* Ra2Si(111) slab in Fm-3m, 9.3 Å thick film: HSE06 (remark: doubtful: it includes the strain energy of another functional's geometry) surface energy 0.29 J/m2
* SnCo2Zr2(110) slab in Cmmm, 3.7 Å thick film: MACE-MPA-0 (machine-learned potential) surface energy 1.73 J/m2
* SrSiAs2 in I-42d, (110) surface, 7.5 Å film: PET-OMAD-S (machine-learned potential) surface energy 0.55 J/m2
* SrCO3(010) slab in P2_1/m, 5.1 Å thick film: HSE06 surface energy 0.66 J/m2
* UMoC2 in Pnma, (001) surface, 11.0 Å film: r²SCAN+SOC (remark: doubtful: it includes the strain energy of another functional's geometry) surface energy 3.09 J/m2
* rutile SnO2 in P42/mnm, (101) surface, 13.3 Å film: vdW-DF-cx (remark: doubtful: it includes the strain energy of another functional's geometry) surface energy 1.79 J/m2
* MoAs(11-20) slab in P-6m2, 6.6 Å thick film: GGA-PBEsol surface energy 2.06 J/m2
* LiCsSeO4(110) slab in F-43m, 5.8 Å thick film: MACE-MPA-0 (machine-learned potential) surface energy 0.25 J/m2
* Ni3C in P6322, (11-20) surface, 9.0 Å film: HISS (remark: doubtful: it includes the strain energy of another functional's geometry) surface energy 2.37 J/m2
* YB4(101) slab in P4/mbm, 3.5 Å thick film: optB88-vdW (remark: doubtful: it includes the strain energy of another functional's geometry) surface energy 2.59 J/m2
* TiZr2HfN4(11-20) slab in P-6m2, 6.2 Å thick film: HISS (remark: doubtful: it includes the strain energy of another functional's geometry) surface energy 2.43 J/m2
* Zn3MgO4(010) slab in P2_1/m, 7.5 Å thick film: MACE-MPA-0+D3(BJ) (machine-learned potential) surface energy 2.02 J/m2